DFT results

[LDA] In3Ga2 [No. 139], Mg_In (12-fold site), 1 in 15 (remark: doubtful: it includes the strain energy of another functional's geometry): substitution energy = -0.20 eV